Computed values

crystal; case; theory; remark; quadrupole coupling C_Q of ⁷¹Ga [MHz]
InGaZnO₄ in a low-density amorphous state at 5.24 g/cm³; Ga atom (bonded to 4 O at 1.83 to 1.91 Å), pristine, quenched model 1; HSE06 on r2SCAN geometries; "such values missed their lab check; a learned potential made the glass"; -11.9